DFT results

Compound, Symmetry, Case, Functional, Remark, Result
Cd4HgS4Se, Cm, -, PET-MAD-S 1.6+D3(BJ) (machine-learned potential), -, isotropic shear modulus μ (Hill approximation) 13.58 GPa; isotropic Young's modulus in the Voigt–Reuss–Hill (VRH) scheme 37.83 GPa; νH 0.393; polycrystalline longitudinal sound velocity 3.736 km s⁻¹; shear sound speed (polycrystalline) 1.567 km s⁻¹; Debye temperature (elastic) 178.7 K
Zn₂InPN₄, Pmn2₁, -, DSH, -, theoretical maximum bandgap in the neighbourhood of the Fermi energy 3.305 eV; theoretical ε(lowest unoccupied) − ε(highest occupied) 3.305 eV
W₂Co₃Ni₃ (101̄0), R32, thickness t = 3.9 Å, DFT-r2SCAN, -, magnetization M 0.54 μ_B/atom
Y₂CuAs₂ (112̄0), P6₃/mmc, thickness t = 6.1 Å, DFT-PBEsol, -, density of electronic states g(E) within roughly 0.2 eV on either side of the Fermi level 0.417 states/eV per atom
SrMgZnCuSi₂, C2/m, -, GAM, doubtful: it includes the strain energy of another functional's geometry, enthalpy of formation 0.03 eV/atom
Ca₂IrRh₃, R3̄m, -, DFT-r2SCAN, -, theoretical bandgap energy 0.00 eV
Ti₂TaCo₇Pt₂, P2/m, "point defect Cu(Co) (next to 8 Co, 2 Ta and 2 Ti), 1 out of 14", SevenNet-l3i5 (machine-learned potential), -, substitution energy E_sub 0.61 eV
Mg₄Rh₂Ag₃ (0001), P3̄m1, thickness t = 8.4 Å, DFT-r2SCAN, -, E_vac − EF 4.12 eV
BaTeSe2, C2/c, "neutral Ba vacancy, 32-atom cell, from the pure elements", WC, doubtful: it includes the strain energy of another functional's geometry, formation energy E_f 5.29 eV
MnSnF₆, P1̄, -, PBEsol+DMFT, -, maximum long-time d-shell magnetic moment in the paramagnetic phase 4.917 μB; largest instantaneous d-shell magnetic moment 4.926 μB
CaGa₂P₂O₇, R32, -, DFT-PBEsol, -, volume per atom 14.7 Å^3/atom
SrPdSb, I4₁md, "point defect La(Sr), 1 out of 10", PET-OMat-S (machine-learned potential), -, substitution energy E_sub -0.68 eV